Relaxed structures from a DFT study of these cases:
- a 2-atom Bi cluster on monolayer MoSe2
- a single Bi adatom on monolayer MoSe2
- a 3-atom Bi cluster on monolayer MoSe2
- a 4-atom Bi cluster on monolayer MoSe2
- a 5-atom Bi cluster on monolayer MoSe2
- a 6-atom Bi cluster on monolayer MoSe2

They can include metastable forms and reference structures, such as a clean host or a free molecule. Learned potentials proposed many of the starting structures, and made any amorphous part.

A slab (Bi3Mo16Se32, net moment 1 μB), relaxed in PBEsol:
51
Lattice="13.0708 0 0 6.5354 11.3196 0 0 0 21.5617" pbc="T T F"
Se 1.635 0.941 1.948
Se 4.902 0.941 1.949
Se 3.269 3.774 1.945
Se 6.538 3.768 1.946
Se 13.071 3.773 1.95
Se 4.902 6.605 1.947
Se 14.704 6.604 1.95
Se 6.535 9.433 1.948
Se 8.168 0.949 1.96
Se 11.435 0.945 1.952
Se 9.801 3.781 1.973
Se 8.178 6.598 1.963
Se 11.429 6.6 1.96
Se 9.804 9.43 1.951
Se 13.068 9.432 1.954
Se 16.338 9.435 1.956
Mo 0 0 3.613
Mo 3.268 0 3.612
Mo 6.532 0 3.617
Mo 9.804 0.004 3.619
Mo 1.637 2.829 3.61
Mo 4.899 2.829 3.608
Mo 8.156 2.834 3.626
Mo 11.449 2.826 3.617
Mo 6.53 5.649 3.607
Mo 3.269 5.658 3.612
Mo 9.81 5.667 3.644
Mo 13.073 5.659 3.611
Mo 4.905 8.49 3.615
Mo 8.168 8.498 3.613
Mo 11.435 8.489 3.621
Mo 14.703 8.488 3.616
Se 1.635 0.944 5.274
Se 4.897 0.946 5.277
Se 8.164 0.94 5.283
Se 11.442 0.939 5.281
Se 3.268 3.771 5.274
Se 6.521 3.78 5.288
Se 9.812 3.759 5.285
Se 13.082 3.771 5.281
Se 4.905 6.599 5.278
Se 8.149 6.612 5.285
Se 11.451 6.615 5.295
Se 14.707 6.6 5.277
Se 6.534 9.438 5.28
Se 9.8 9.433 5.288
Se 13.071 9.434 5.282
Se 16.339 9.431 5.277
Bi 9.909 7.23 8.339
Bi 10.015 4.373 8.443
Bi 7.414 5.619 8.412

A slab (Bi3Mo16Se32, net moment 1 μB), relaxed in rev-vdW-DF2:
51
Lattice="13.2148 0 0 6.6074 11.4444 0 0 0 21.7994" pbc="T T F"
Se 1.651 0.952 1.982
Se 4.956 0.951 1.981
Se 8.258 0.956 1.99
Se 11.562 0.953 1.985
Se 3.303 3.815 1.979
Se 6.608 3.811 1.975
Se 9.909 3.82 1.997
Se 13.216 3.814 1.98
Se 4.955 6.678 1.98
Se 8.265 6.673 1.986
Se 11.559 6.675 1.985
Se 14.867 6.678 1.983
Se 6.606 9.538 1.981
Se 9.913 9.536 1.981
Se 13.214 9.537 1.987
Se 16.518 9.539 1.99
Mo 4.953 2.86 3.649
Mo 6.604 5.713 3.646
Mo 0 -0.001 3.656
Mo 3.304 0 3.653
Mo 6.605 0 3.659
Mo 9.912 0.003 3.662
Mo 1.654 2.86 3.653
Mo 8.246 2.864 3.661
Mo 11.574 2.858 3.656
Mo 3.305 5.721 3.654
Mo 9.917 5.73 3.672
Mo 13.217 5.721 3.651
Mo 4.959 8.583 3.658
Mo 8.259 8.59 3.651
Mo 11.562 8.582 3.659
Mo 14.865 8.582 3.66
Se 1.654 0.954 5.327
Se 4.952 0.956 5.328
Se 8.255 0.954 5.334
Se 11.567 0.952 5.333
Se 3.304 3.813 5.326
Se 6.595 3.818 5.333
Se 9.916 3.806 5.323
Se 13.222 3.813 5.331
Se 4.96 6.671 5.329
Se 8.245 6.684 5.327
Se 11.572 6.684 5.337
Se 14.869 6.673 5.329
Se 6.609 9.539 5.332
Se 9.908 9.537 5.333
Se 13.214 9.537 5.334
Se 16.52 9.535 5.33
Bi 9.995 7.267 8.507
Bi 10.073 4.381 8.575
Bi 7.46 5.665 8.597

A slab (Bi3Mo16Se32, net moment 3 μB), relaxed in PBEsol:
51
Lattice="13.0708 0 0 6.5354 11.3196 0 0 0 21.5617" pbc="T T F"
Se 8.172 0.948 1.943
Se 11.435 0.945 1.943
Se 13.066 9.43 1.942
Se 16.341 9.433 1.944
Se 1.639 0.947 1.959
Se 4.894 0.948 1.957
Se 3.266 3.77 1.96
Se 6.529 3.774 1.957
Se 9.8 3.775 1.952
Se 13.076 3.773 1.96
Se 4.904 6.601 1.951
Se 8.169 6.603 1.957
Se 11.44 6.601 1.959
Se 14.702 6.598 1.953
Se 6.537 9.43 1.95
Se 9.802 9.437 1.959
Mo 3.267 0.002 3.627
Mo 9.802 0 3.608
Mo 13.065 0 3.607
Mo 1.638 2.829 3.629
Mo 4.899 2.831 3.628
Mo 8.166 2.829 3.615
Mo 11.433 2.826 3.611
Mo 3.272 5.661 3.615
Mo 6.534 5.66 3.621
Mo 9.803 5.657 3.619
Mo 13.073 5.657 3.625
Mo 4.9 8.489 3.613
Mo 8.169 8.491 3.62
Mo 11.441 8.493 3.617
Mo 14.703 8.496 3.603
Mo 13.077 11.318 3.601
Se 1.628 0.942 5.291
Se 4.917 0.937 5.28
Se 8.169 0.939 5.272
Se 11.432 0.939 5.276
Se 3.269 3.771 5.3
Se 6.54 3.774 5.286
Se 9.799 3.768 5.28
Se 13.067 3.771 5.289
Se 4.904 6.609 5.283
Se 8.17 6.603 5.282
Se 11.437 6.605 5.285
Se 14.711 6.61 5.277
Se 6.53 9.436 5.277
Se 9.805 9.429 5.285
Se 13.076 9.44 5.276
Se 16.336 9.435 5.271
Bi 3.177 1.901 8.024
Bi 13.484 5.381 8.043
Bi 14.85 3.627 9.8

A slab (Bi3Mo16Se32, net moment 3 μB), relaxed in rev-vdW-DF2:
51
Lattice="13.2148 0 0 6.6074 11.4444 0 0 0 21.7994" pbc="T T F"
Se 1.653 0.957 1.987
Se 4.952 0.956 1.986
Se 8.26 0.956 1.978
Se 11.562 0.954 1.978
Se 3.301 3.814 1.987
Se 6.604 3.816 1.986
Se 9.91 3.816 1.984
Se 13.219 3.813 1.988
Se 4.957 6.675 1.982
Se 8.26 6.676 1.988
Se 11.564 6.674 1.989
Se 14.865 6.673 1.983
Se 6.609 9.536 1.983
Se 9.911 9.539 1.988
Se 13.213 9.536 1.977
Se 16.519 9.537 1.978
Mo 14.865 8.588 3.648
Mo 13.218 11.443 3.648
Mo 3.303 0 3.663
Mo 9.91 0 3.651
Mo 13.21 0 3.652
Mo 1.655 2.86 3.665
Mo 4.954 2.863 3.661
Mo 8.257 2.86 3.656
Mo 11.56 2.857 3.653
Mo 3.307 5.724 3.654
Mo 6.607 5.722 3.659
Mo 9.911 5.72 3.659
Mo 13.217 5.72 3.662
Mo 4.955 8.583 3.654
Mo 8.259 8.584 3.659
Mo 11.566 8.586 3.657
Se 1.647 0.951 5.334
Se 4.965 0.951 5.326
Se 8.259 0.951 5.325
Se 11.559 0.951 5.328
Se 3.306 3.817 5.339
Se 6.609 3.815 5.334
Se 9.909 3.811 5.331
Se 13.212 3.811 5.333
Se 4.958 6.68 5.332
Se 8.259 6.676 5.332
Se 11.562 6.677 5.332
Se 14.872 6.681 5.325
Se 6.604 9.537 5.328
Se 9.912 9.535 5.334
Se 13.218 9.541 5.328
Se 16.517 9.539 5.324
Bi 3.209 1.935 8.295
Bi 13.587 5.447 8.324
Bi 14.977 3.66 10.072

A slab (Bi4Mo16Se32), relaxed in r2SCAN+rVV10:
52
Lattice="13.2152 0 0 6.6076 11.4447 0 0 0 21.8" pbc="T T F"
Se 4.955 0.95 2.002
Se 1.656 0.953 2.002
Se 8.26 0.956 2.005
Se 11.565 0.956 2.004
Se 3.301 3.815 1.994
Se 6.611 3.814 2.003
Se 9.911 3.813 2.008
Se 13.213 3.812 2.001
Se 4.958 6.675 1.992
Se 8.261 6.678 2.005
Se 11.561 6.674 2.001
Se 14.864 6.676 1.992
Se 6.612 9.538 1.998
Se 9.909 9.54 2.005
Se 13.213 9.541 1.998
Se 16.518 9.542 1.994
Mo 16.517 5.728 3.645
Mo 14.866 8.585 3.649
Mo 18.166 8.582 3.646
Mo 0.002 -0.001 3.658
Mo 3.306 -0.001 3.666
Mo 4.954 2.86 3.652
Mo 8.259 2.86 3.664
Mo 11.564 2.861 3.664
Mo 14.866 2.863 3.654
Mo 6.605 5.723 3.657
Mo 9.911 5.722 3.662
Mo 13.215 5.722 3.654
Mo 8.259 8.584 3.662
Mo 11.565 8.582 3.655
Mo 13.217 11.443 3.659
Mo 16.521 11.444 3.658
Se 1.652 0.955 5.316
Se 4.962 0.958 5.316
Se 8.262 0.95 5.318
Se 11.566 0.951 5.321
Se 3.302 3.822 5.3
Se 6.602 3.816 5.317
Se 9.912 3.815 5.32
Se 13.216 3.818 5.318
Se 4.952 6.679 5.308
Se 8.257 6.675 5.318
Se 11.566 6.677 5.315
Se 14.867 6.68 5.309
Se 6.598 9.535 5.307
Se 9.918 9.533 5.321
Se 13.218 9.533 5.314
Se 16.517 9.533 5.309
Bi 7.85 10.695 8.488
Bi 3.171 2.804 8.67
Bi 4.03 0.017 9.031
Bi 13.703 1.923 9.44

A slab (Bi4Mo16Se32), relaxed in r2SCAN+rVV10:
52
Lattice="13.2152 0 0 6.6076 11.4447 0 0 0 21.8" pbc="T T F"
Se 1.654 0.953 1.998
Se 4.957 0.955 2.001
Se 8.26 0.955 2.004
Se 11.562 0.955 2.002
Se 3.305 3.814 1.999
Se 6.609 3.815 2.004
Se 9.912 3.815 2.007
Se 13.214 3.815 2.002
Se 4.957 6.674 1.998
Se 8.26 6.675 2.002
Se 11.563 6.675 2.002
Se 14.866 6.675 1.999
Se 6.604 9.536 1.993
Se 9.912 9.539 1.998
Se 13.216 9.538 1.999
Se 16.518 9.539 1.998
Mo 3.308 0.002 3.658
Mo 6.608 -0.001 3.657
Mo 9.91 -0.001 3.659
Mo 1.652 2.864 3.655
Mo 4.955 2.862 3.657
Mo 8.259 2.861 3.663
Mo 11.565 2.861 3.661
Mo 3.303 5.723 3.654
Mo 6.606 5.722 3.659
Mo 9.912 5.724 3.661
Mo 13.215 5.722 3.658
Mo 8.253 8.585 3.651
Mo 11.566 8.582 3.654
Mo 14.867 8.583 3.654
Mo 18.168 8.582 3.652
Mo 6.605 11.438 3.651
Se 1.651 0.955 5.302
Se 4.96 0.956 5.318
Se 8.26 0.952 5.317
Se 11.565 0.951 5.316
Se 3.303 3.818 5.315
Se 6.606 3.816 5.317
Se 9.912 3.816 5.318
Se 13.218 3.816 5.319
Se 4.953 6.677 5.313
Se 8.258 6.679 5.316
Se 11.565 6.678 5.318
Se 14.869 6.677 5.313
Se 6.601 9.533 5.313
Se 9.913 9.534 5.303
Se 13.217 9.535 5.315
Se 16.519 9.535 5.313
Bi 2.764 1.446 8.604
Bi 10.824 10.341 8.631
Bi 8.257 8.889 8.97
Bi 6.822 11.439 9.055

A slab (Bi4Mo16Se32), relaxed in r2SCAN+rVV10:
52
Lattice="13.2152 0 0 6.6076 11.4447 0 0 0 21.8" pbc="T T F"
Se 1.654 0.947 2.001
Se 4.953 0.954 2.002
Se 8.263 0.955 2.001
Se 11.567 0.955 2.005
Se 3.309 3.811 1.991
Se 6.607 3.812 2.002
Se 9.914 3.815 2.007
Se 13.208 3.815 1.998
Se 4.96 6.676 1.989
Se 8.262 6.674 2.002
Se 11.561 6.677 2.004
Se 14.861 6.681 1.994
Se 6.608 9.542 1.997
Se 9.915 9.539 2.005
Se 13.213 9.534 2
Se 16.512 9.54 1.996
Mo 14.867 2.863 3.646
Mo 16.518 5.727 3.641
Mo 18.165 8.582 3.645
Mo 0.002 -0.001 3.662
Mo 3.306 -0.001 3.665
Mo 6.609 -0.001 3.653
Mo 9.913 -0.001 3.658
Mo 4.955 2.86 3.659
Mo 8.26 2.861 3.66
Mo 11.565 2.861 3.664
Mo 6.606 5.723 3.656
Mo 9.911 5.722 3.663
Mo 13.216 5.722 3.656
Mo 8.259 8.584 3.656
Mo 11.565 8.583 3.662
Mo 14.865 8.585 3.658
Se 1.654 0.961 5.316
Se 4.964 0.951 5.318
Se 8.259 0.951 5.316
Se 11.564 0.952 5.323
Se 3.296 3.823 5.297
Se 6.607 3.817 5.318
Se 9.91 3.814 5.32
Se 13.221 3.814 5.317
Se 4.95 6.677 5.307
Se 8.256 6.679 5.317
Se 11.567 6.674 5.318
Se 14.871 6.673 5.31
Se 6.599 9.53 5.305
Se 9.91 9.533 5.322
Se 13.216 9.541 5.318
Se 16.521 9.535 5.312
Bi 7.904 10.634 8.476
Bi 3.218 2.732 8.653
Bi 10.69 11.392 9.024
Bi 13.756 1.857 9.451

A slab (Bi4Mo16Se32), relaxed in r2SCAN+rVV10:
52
Lattice="13.2152 0 0 6.6076 11.4447 0 0 0 21.8" pbc="T T F"
Se 1.652 0.953 2
Se 4.955 0.951 1.999
Se 8.26 0.95 1.999
Se 11.564 0.954 2
Se 3.302 3.817 1.998
Se 6.607 3.816 1.992
Se 9.915 3.817 1.998
Se 13.215 3.817 2.002
Se 4.953 6.678 2
Se 8.262 6.677 1.999
Se 11.564 6.676 2.005
Se 14.867 6.676 2.005
Se 6.607 9.537 2
Se 9.913 9.537 2.002
Se 13.215 9.537 2.005
Se 16.52 9.537 2.002
Mo 8.26 2.86 3.65
Mo 0 0 3.657
Mo 3.302 -0.001 3.657
Mo 6.607 0.001 3.658
Mo 9.912 -0.001 3.657
Mo 1.651 2.861 3.656
Mo 4.954 2.86 3.65
Mo 11.564 2.86 3.656
Mo 3.304 5.721 3.659
Mo 6.607 5.723 3.651
Mo 9.91 5.721 3.658
Mo 13.215 5.721 3.662
Mo 4.955 8.584 3.658
Mo 8.259 8.584 3.656
Mo 11.562 8.584 3.661
Mo 14.867 8.584 3.661
Se 1.652 0.954 5.314
Se 4.955 0.957 5.314
Se 8.261 0.958 5.313
Se 11.564 0.954 5.314
Se 3.306 3.812 5.314
Se 6.608 3.814 5.298
Se 9.909 3.812 5.313
Se 13.216 3.813 5.315
Se 4.959 6.675 5.315
Se 8.256 6.676 5.314
Se 11.561 6.675 5.318
Se 14.869 6.676 5.318
Se 6.609 9.538 5.314
Se 9.91 9.538 5.316
Se 13.216 9.54 5.317
Se 16.52 9.538 5.316
Bi 6.607 2.09 8.696
Bi 5.122 4.675 8.709
Bi 8.103 4.669 8.7
Bi 6.618 3.804 11.148

A slab (Bi4Mo16Se32), relaxed in r2SCAN+rVV10:
52
Lattice="13.2152 0 0 6.6076 11.4447 0 0 0 21.8" pbc="T T F"
Se 1.652 0.954 2.004
Se 4.954 0.953 2.001
Se 8.259 0.955 2
Se 11.565 0.953 2
Se 3.303 3.813 1.998
Se 6.609 3.814 2
Se 9.911 3.814 2
Se 13.216 3.813 1.998
Se 4.957 6.678 1.998
Se 8.26 6.678 2
Se 11.562 6.678 1.998
Se 14.867 6.676 1.993
Se 6.608 9.537 2.004
Se 9.911 9.537 2.004
Se 13.213 9.538 1.998
Se 16.521 9.537 1.998
Mo 0 0 3.661
Mo 3.304 0 3.661
Mo 6.607 0.001 3.656
Mo 9.912 0.001 3.655
Mo 1.652 2.862 3.66
Mo 4.956 2.861 3.656
Mo 8.259 2.861 3.658
Mo 11.563 2.861 3.656
Mo 3.306 5.721 3.652
Mo 6.608 5.722 3.656
Mo 9.911 5.722 3.656
Mo 13.213 5.721 3.652
Mo 4.955 8.583 3.659
Mo 8.259 8.583 3.661
Mo 11.564 8.583 3.659
Mo 14.867 8.586 3.652
Se 1.652 0.955 5.318
Se 4.957 0.955 5.316
Se 8.26 0.953 5.315
Se 11.561 0.955 5.315
Se 3.306 3.816 5.315
Se 6.607 3.815 5.314
Se 9.912 3.815 5.315
Se 13.213 3.816 5.315
Se 4.956 6.673 5.315
Se 8.259 6.674 5.316
Se 11.563 6.673 5.315
Se 14.867 6.676 5.299
Se 6.607 9.537 5.318
Se 9.912 9.537 5.318
Se 13.218 9.538 5.315
Se 16.517 9.539 5.314
Bi 13.374 5.828 8.743
Bi 16.353 5.808 8.747
Bi 14.882 8.397 8.745
Bi 14.866 6.677 11.188

A slab (Bi4Mo16Se32), relaxed in PBEsol:
52
Lattice="13.0708 0 0 6.5354 11.3196 0 0 0 21.5617" pbc="T T F"
Se 3.271 3.769 1.949
Se 13.064 3.771 1.946
Se 4.904 6.605 1.945
Se 14.702 6.603 1.943
Se 16.338 9.436 1.947
Se 1.642 0.936 1.959
Se 4.897 0.941 1.962
Se 8.172 0.946 1.955
Se 11.44 0.947 1.955
Se 6.534 3.771 1.958
Se 9.801 3.773 1.957
Se 8.169 6.605 1.956
Se 11.434 6.599 1.951
Se 6.54 9.44 1.956
Se 9.802 9.44 1.959
Se 13.069 9.435 1.95
Mo 0.007 0.008 3.622
Mo 3.267 -0.001 3.639
Mo 6.538 0 3.616
Mo 9.806 -0.001 3.616
Mo 4.902 2.823 3.622
Mo 8.169 2.83 3.621
Mo 11.436 2.831 3.619
Mo 14.7 2.826 3.605
Mo 6.531 5.662 3.617
Mo 9.802 5.66 3.619
Mo 13.072 5.656 3.611
Mo 16.337 5.668 3.604
Mo 8.174 8.491 3.62
Mo 11.438 8.486 3.612
Mo 14.704 8.49 3.61
Mo 17.966 8.489 3.608
Se 1.636 0.946 5.333
Se 4.911 0.939 5.294
Se 8.173 0.941 5.281
Se 11.438 0.945 5.285
Se 3.246 3.764 5.253
Se 6.535 3.775 5.285
Se 9.803 3.775 5.283
Se 13.076 3.769 5.278
Se 4.896 6.605 5.275
Se 8.167 6.603 5.283
Se 11.441 6.6 5.278
Se 14.703 6.605 5.273
Se 6.536 9.449 5.265
Se 9.807 9.428 5.289
Se 13.073 9.43 5.275
Se 16.334 9.431 5.276
Bi 7.77 10.102 8.073
Bi 2.833 2.968 8.206
Bi 3.542 0.283 9.155
Bi 13.771 1.333 9.442

A slab (Bi4Mo16Se32), relaxed in rev-vdW-DF2:
52
Lattice="13.2148 0 0 6.6074 11.4444 0 0 0 21.7994" pbc="T T F"
Se 1.657 0.951 1.988
Se 4.954 0.95 1.988
Se 8.26 0.956 1.988
Se 11.566 0.956 1.987
Se 3.302 3.813 1.978
Se 6.609 3.813 1.988
Se 9.91 3.813 1.992
Se 13.212 3.812 1.984
Se 4.958 6.675 1.975
Se 8.26 6.677 1.988
Se 11.56 6.673 1.984
Se 14.863 6.677 1.976
Se 6.611 9.54 1.982
Se 9.91 9.54 1.988
Se 13.213 9.54 1.981
Se 16.517 9.542 1.977
Mo 16.517 5.729 3.645
Mo 14.866 8.584 3.649
Mo 18.165 8.582 3.645
Mo 0.001 0 3.658
Mo 9.913 -0.001 3.657
Mo 4.953 2.86 3.655
Mo 8.259 2.86 3.664
Mo 11.564 2.861 3.663
Mo 14.866 2.863 3.653
Mo 6.605 5.723 3.657
Mo 9.911 5.722 3.662
Mo 13.216 5.722 3.653
Mo 8.259 8.584 3.66
Mo 11.566 8.581 3.654
Mo 9.915 11.442 3.668
Mo 13.217 11.442 3.658
Se 1.653 0.954 5.337
Se 4.964 0.954 5.336
Se 8.262 0.95 5.334
Se 11.564 0.952 5.337
Se 3.299 3.822 5.316
Se 6.603 3.816 5.333
Se 9.912 3.815 5.335
Se 13.216 3.818 5.334
Se 4.951 6.679 5.324
Se 8.257 6.676 5.334
Se 11.567 6.676 5.331
Se 14.867 6.679 5.324
Se 6.597 9.535 5.321
Se 9.918 9.529 5.336
Se 13.218 9.533 5.33
Se 16.517 9.533 5.325
Bi 7.977 10.623 8.397
Bi 3.288 2.728 8.587
Bi 10.773 11.37 8.95
Bi 13.845 1.837 9.459

A slab (Bi4Mo16Se32), relaxed in PBEsol:
52
Lattice="13.0708 0 0 6.5354 11.3196 0 0 0 21.5617" pbc="T T F"
Se 6.534 3.774 1.948
Se 1.635 0.942 1.952
Se 4.901 0.94 1.954
Se 8.169 0.939 1.953
Se 11.437 0.943 1.953
Se 3.266 3.776 1.953
Se 9.806 3.776 1.953
Se 13.07 3.777 1.954
Se 4.899 6.605 1.954
Se 8.172 6.602 1.953
Se 11.437 6.603 1.958
Se 14.704 6.601 1.958
Se 6.533 9.433 1.952
Se 9.806 9.433 1.954
Se 13.07 9.434 1.957
Se 16.339 9.432 1.954
Mo 0 0 3.616
Mo 3.267 -0.001 3.618
Mo 6.535 0.002 3.62
Mo 9.804 0 3.617
Mo 1.633 2.829 3.614
Mo 4.9 2.829 3.611
Mo 8.17 2.829 3.61
Mo 11.438 2.829 3.616
Mo 3.269 5.659 3.62
Mo 6.535 5.661 3.612
Mo 9.802 5.659 3.62
Mo 13.071 5.659 3.622
Mo 4.902 8.491 3.618
Mo 8.169 8.491 3.614
Mo 11.436 8.49 3.621
Mo 14.705 8.49 3.618
Se 1.632 0.944 5.279
Se 4.901 0.948 5.283
Se 8.17 0.948 5.282
Se 11.438 0.943 5.279
Se 3.269 3.769 5.282
Se 6.536 3.772 5.271
Se 9.8 3.769 5.282
Se 13.072 3.77 5.281
Se 4.906 6.602 5.284
Se 8.165 6.604 5.282
Se 11.435 6.603 5.283
Se 14.706 6.604 5.283
Se 6.537 9.434 5.279
Se 9.8 9.432 5.281
Se 13.072 9.434 5.282
Se 16.338 9.434 5.281
Bi 6.535 2.052 8.53
Bi 5.051 4.632 8.538
Bi 8.028 4.627 8.532
Bi 6.542 3.766 10.981

A slab (Bi4Mo16Se32), relaxed in rev-vdW-DF2:
52
Lattice="13.2148 0 0 6.6074 11.4444 0 0 0 21.7994" pbc="T T F"
Se 4.954 0.949 1.983
Se 8.26 0.948 1.982
Se 1.654 0.952 1.984
Se 11.562 0.954 1.985
Se 3.301 3.818 1.982
Se 6.606 3.816 1.975
Se 9.916 3.817 1.982
Se 13.214 3.817 1.986
Se 4.952 6.679 1.984
Se 8.262 6.676 1.982
Se 11.564 6.675 1.99
Se 14.866 6.673 1.989
Se 6.605 9.536 1.984
Se 9.913 9.539 1.986
Se 13.213 9.537 1.988
Se 16.521 9.537 1.986
Mo 4.954 2.86 3.649
Mo 8.261 2.86 3.647
Mo 6.608 5.724 3.65
Mo 0 0 3.656
Mo 3.303 -0.001 3.659
Mo 6.607 0.002 3.658
Mo 9.912 0 3.658
Mo 1.651 2.86 3.655
Mo 11.564 2.86 3.657
Mo 3.305 5.721 3.659
Mo 9.91 5.721 3.659
Mo 13.215 5.721 3.663
Mo 4.956 8.585 3.66
Mo 8.259 8.585 3.654
Mo 11.562 8.584 3.661
Mo 14.867 8.584 3.658
Se 1.649 0.955 5.33
Se 4.955 0.958 5.331
Se 8.26 0.959 5.33
Se 11.565 0.953 5.33
Se 3.306 3.81 5.33
Se 6.608 3.813 5.314
Se 9.907 3.811 5.329
Se 13.216 3.812 5.332
Se 4.96 6.674 5.331
Se 8.255 6.677 5.33
Se 11.56 6.675 5.334
Se 14.869 6.678 5.333
Se 6.61 9.539 5.33
Se 9.909 9.535 5.332
Se 13.217 9.538 5.332
Se 16.517 9.537 5.332
Bi 6.606 2.075 8.672
Bi 5.106 4.684 8.678
Bi 8.115 4.678 8.673
Bi 6.613 3.808 11.143

A slab (Bi5Mo16Se32, net moment 1 μB), relaxed in r2SCAN+rVV10:
53
Lattice="13.2152 0 0 6.6076 11.4447 0 0 0 21.8" pbc="T T F"
Se 1.652 0.95 2
Se 4.954 0.953 2.007
Se 8.26 0.955 2.009
Se 11.562 0.951 2.003
Se 3.306 3.81 1.99
Se 6.607 3.815 2.007
Se 9.909 3.812 2
Se 13.213 3.814 1.992
Se 4.96 6.68 2.002
Se 8.258 6.679 1.998
Se 11.564 6.676 1.991
Se 14.867 6.679 1.993
Se 6.606 9.537 2.003
Se 9.911 9.54 2.002
Se 13.22 9.542 2.001
Se 16.524 9.538 2.006
Mo 14.865 2.865 3.646
Mo 9.915 5.723 3.649
Mo 13.215 5.722 3.649
Mo 16.514 5.716 3.644
Mo 11.568 8.58 3.648
Mo -0.001 0 3.659
Mo 3.302 -0.001 3.664
Mo 6.606 0.001 3.664
Mo 9.912 -0.001 3.664
Mo 4.948 2.86 3.659
Mo 8.261 2.861 3.663
Mo 11.564 2.861 3.655
Mo 6.61 5.726 3.661
Mo 4.957 8.583 3.665
Mo 8.258 8.586 3.658
Mo 14.87 8.582 3.657
Se 1.646 0.965 5.31
Se 4.953 0.955 5.324
Se 8.26 0.953 5.322
Se 11.565 0.957 5.319
Se 3.295 3.818 5.312
Se 6.605 3.817 5.313
Se 9.917 3.818 5.315
Se 13.216 3.818 5.308
Se 4.944 6.666 5.31
Se 8.269 6.678 5.309
Se 11.567 6.674 5.309
Se 14.868 6.672 5.307
Se 6.611 9.541 5.323
Se 9.917 9.53 5.311
Se 13.216 9.533 5.314
Se 16.518 9.535 5.322
Bi 6.422 7.386 8.462
Bi 8.962 10.63 8.521
Bi 7.472 4.589 8.626
Bi 5.183 5.197 10.156
Bi 8.419 8.583 10.358

A slab (Bi5Mo16Se32, net moment 1 μB), relaxed in r2SCAN+rVV10:
53
Lattice="13.2152 0 0 6.6076 11.4447 0 0 0 21.8" pbc="T T F"
Se 1.652 0.955 2.004
Se 4.955 0.955 2.002
Se 8.26 0.953 1.999
Se 11.565 0.954 2.003
Se 3.305 3.812 2.002
Se 6.604 3.812 1.999
Se 9.912 3.815 1.998
Se 13.217 3.814 2.003
Se 4.955 6.676 1.997
Se 8.26 6.676 1.997
Se 11.562 6.676 2.002
Se 14.869 6.677 1.998
Se 6.609 9.539 2.001
Se 9.912 9.539 2.002
Se 13.216 9.537 1.998
Se 16.518 9.538 2
Mo 0 0 3.66
Mo 3.304 0.001 3.66
Mo 6.607 0 3.655
Mo 9.911 0 3.657
Mo 1.652 2.861 3.661
Mo 4.955 2.86 3.66
Mo 8.258 2.86 3.654
Mo 11.563 2.862 3.657
Mo 3.305 5.721 3.654
Mo 6.606 5.721 3.653
Mo 9.905 5.719 3.655
Mo 13.218 5.722 3.656
Mo 4.955 8.583 3.655
Mo 8.258 8.582 3.655
Mo 11.565 8.587 3.658
Mo 14.866 8.583 3.656
Se 1.652 0.954 5.318
Se 4.957 0.951 5.318
Se 8.259 0.954 5.313
Se 11.562 0.955 5.315
Se 3.304 3.817 5.317
Se 6.61 3.816 5.313
Se 9.909 3.813 5.313
Se 13.215 3.818 5.319
Se 4.957 6.676 5.312
Se 8.256 6.675 5.312
Se 11.562 6.675 5.308
Se 14.871 6.675 5.31
Se 6.607 9.535 5.314
Se 9.912 9.537 5.315
Se 13.217 9.54 5.314
Se 16.52 9.537 5.314
Bi 10.171 5.953 8.615
Bi 13.179 6.306 8.67
Bi 11.446 8.7 8.678
Bi 12.516 7.634 11.322
Bi 10.099 5.943 11.618

A slab (Bi5Mo16Se32, net moment 1 μB), relaxed in r2SCAN+rVV10:
53
Lattice="13.2152 0 0 6.6076 11.4447 0 0 0 21.8" pbc="T T F"
Se 1.653 0.954 2.003
Se 4.955 0.956 2
Se 8.262 0.953 1.999
Se 11.563 0.95 2.001
Se 3.304 3.814 2.001
Se 6.608 3.814 1.999
Se 9.91 3.814 1.997
Se 13.217 3.815 2.001
Se 4.957 6.677 1.998
Se 8.26 6.678 1.998
Se 11.565 6.674 1.997
Se 14.864 6.674 2.003
Se 6.608 9.538 2.003
Se 9.912 9.538 2.002
Se 13.215 9.54 1.999
Se 16.52 9.538 2.001
Mo -0.001 0 3.659
Mo 3.305 0 3.659
Mo 6.607 0.004 3.654
Mo 1.654 2.861 3.658
Mo 4.955 2.862 3.658
Mo 8.259 2.861 3.656
Mo 11.56 2.859 3.653
Mo 3.306 5.721 3.656
Mo 6.609 5.722 3.654
Mo 9.911 5.722 3.653
Mo 13.209 5.721 3.659
Mo 4.954 8.582 3.658
Mo 8.259 8.583 3.659
Mo 11.564 8.581 3.655
Mo 14.868 8.586 3.655
Mo 16.518 11.443 3.66
Se 1.653 0.954 5.316
Se 4.956 0.956 5.315
Se 8.259 0.956 5.314
Se 11.563 0.955 5.315
Se 3.305 3.819 5.32
Se 6.609 3.816 5.313
Se 9.912 3.816 5.313
Se 13.212 3.811 5.31
Se 4.958 6.675 5.311
Se 8.261 6.675 5.313
Se 11.559 6.676 5.316
Se 14.867 6.677 5.311
Se 6.607 9.536 5.316
Se 9.915 9.535 5.316
Se 13.216 9.541 5.307
Se 16.518 9.534 5.319
Bi 16.185 6.779 8.637
Bi 13.618 5.171 8.718
Bi 13.466 8.12 8.678
Bi 13.314 6.668 11.35
Bi 16.258 6.855 11.642
